First-principles data

Calculations on a free-standing (010) slab of polar orthorhombic (Pca21) ZrO2 with 6 cation layers (polar axis ∥ c, biaxial strain ε = +3%, uncapped) with PBEsol on r2SCAN+rVV10 geometries (remark: not checked against measurements) yield an energy of the equally strained crystal that it was cut from relative to the bulk monoclinic (P21/c) phase without strain of 128.1 meV per cation.

With r2SCAN+rVV10, we obtain for a free-standing (111) film of 5 cation layers cut from polar orthorhombic (Pca21) HfO2 (polar axis c, at -1.5% biaxial strain, bare) (remark: not checked against measurements) an energy of the equally strained crystal that it was cut from relative to the bulk monoclinic (P21/c) phase without strain of 65.5 meV per cation and a vacuum level at the polarization's positive face minus that at its negative face of -2.45 eV.

With LDA on r2SCAN+rVV10 geometries, we obtain for a free-standing Hf0.5Zr0.5O2 slab (parent phase: tetragonal P42/nmc, orientation: (001), cation layers: 6) (indexed on a 3.6 × 3.6 × 5.2 Å cell, Hf and Zr in alternate planes, at +3% biaxial strain, bare, held to its symmetry) (remark: not checked against measurements) an energy of the equally strained crystal that it was cut from relative to the bulk monoclinic (P21/c) phase without strain of 250.0 meV per cation.